Calculated properties

Pb2Sn4TeSSe4 (space group Cmmm, orthorhombic); MACE-MPA-0 (machine-learned potential) (remark: doubtful: the cell and its end members may not have kept one structure); mixing enthalpy with respect to I4/mmm PbSn$_{2}$SSe$_{2}$ and I4/mmm PbSn$_{2}$TeSe$_{2}$: 10.98 meV/atom